First-principles data

Compound, Case, Method, Remark, Result
"C substituting for O, with H added, near the a-HfO2/a-InGaZn4O7 interface", 6.2 Å into the amorphous InGaZn4O7 from interface 1, HSE, one site in one model; this method missed its lab check, isotropic C-13 hyperfine coupling of the atom with the most spin (charge state +4) 61.7 MHz
a Si vacancy near the interface of Al2O3 on 4H-SiC(0001), "5.9 Å into the 4H-SiC from interface 1, the Si face, (0001), of 4H-SiC against Al2O3, at a site bonded to 4 C", HSE, one site in one model; this method missed its lab check, isotropic C-13 hyperfine coupling of the atom with the most spin (charge state -1) 42.8 MHz